DFT results

r2SCAN meta-GGA predicts that HfAuGa2 (P4/mmm) has a D(EF) with spin-orbit interaction of 0.32 per eV per atom.
r2SCAN meta-GGA predicts that Ta3AlB8 (P6/mmm) has a D(EF) with spin-orbit interaction of 0.23 per eV per atom and a cohesive energy per atom with spin-orbit coupling (SOC) of 6.82 eV/atom.
r2SCAN meta-GGA gives Ca2Y3Sn4 (P21/c) a D(EF) with spin-orbit interaction of 0.30 per eV per atom.
r²SCAN+rVV10 predicts that NbPo2 (R3m) has a D(EF) with spin-orbit interaction of 0.44 per eV per atom.